Computed values

[r²SCAN ΔSCF on r²SCAN+rVV10 geometries] bare Cu(111), surface Cu atom (bonded to 9 Cu, and to N of the adsorbate; 0.1 Å above the adsorbate-free surface's top heavy atom) beside intact adsorbed SiH3(NMe2), coverage 1.14 per nm² (remark: its lab check passed, but had no case like this): Cu 2p3/2 core-level binding energy relative to EF (calibrated against one experimental peak) = 932.61 eV, Cu 2p3/2 chemical shift referenced to the substrate's own Cu 2p3/2 line = -0.19 eV, Cu 2p3/2 CLS in the initial-state approximation, relative to the substrate peak = -0.20 eV, final-state contribution to the Cu 2p3/2 core-level shift relative to the substrate peak = 0.01 eV
[PBEsol ΔSCF on r²SCAN+rVV10 geometries] bare Cu2O(111), surface Cu atom (bonded to O, and to N of the adsorbate; 0.4 Å below the adsorbate-free surface's top heavy atom; one of 2 alike) beside intact adsorbed HfCp(NMe2)3, coverage 0.81 per nm² (remark: its lab check passed, but had no case like this; another termination may be more stable; the surface is metastable, as it has a lower form; partly dissociated, with a bond stretched by over 18%; its calibration, in a metal, may not carry over; less sure for a transition metal in a compound): binding energy Eb of the copper 2p3/2 level with respect to the vacuum level of the surface without adsorbates (calibrated to one measured line) = 937.58 eV